Computed values

When CaAgI2Br (C2) is calculated with DFT (PBEsol), the transverse speed of sound in a polycrystal is 1.310 km/s and the elastic Debye temperature is 138.0 K.
When PbZnHg₂S₄ (I-42m, No. 121) is calculated with DFT (PBEsol), the transverse speed of sound in a polycrystal is 1.102 km/s and the elastic Debye temperature is 126.8 K.
We ran DFT (PBEsol) on ScSbO₄ (P2₁/c, No. 14) and found that its transverse speed of sound in a polycrystal is 4.202 km/s and its elastic Debye temperature is 611.6 K.
When Mg₄ZnCdO₆ (C2/m, No. 12) is calculated with SevenNet-l3i5 (machine-learned potential), the transverse speed of sound in a polycrystal is 3.950 km/s and the elastic Debye temperature is 599.5 K.
We ran r2SCAN meta-GGA on Na₂AgAuF₄ (Pm, No. 6) and found that its transverse speed of sound in a polycrystal is 1.739 km/s and its elastic Debye temperature is 243.6 K.
When Fe₂AsPTe₂ (P-1, No. 2) is calculated with MACE-MPA-0 (machine-learned potential), the transverse speed of sound in a polycrystal is 3.109 km/s and the elastic Debye temperature is 392.6 K.
We ran DFT (PBEsol) on SrCa₅O₆ (C2/m, No. 12) and found that its transverse speed of sound in a polycrystal is 4.453 km/s and its elastic Debye temperature is 607.5 K.
We ran SevenNet-l3i5 (machine-learned potential) on Zr₃PbO₈ (C222, No. 21) and found that its transverse speed of sound in a polycrystal is 2.377 km/s and its elastic Debye temperature is 323.3 K.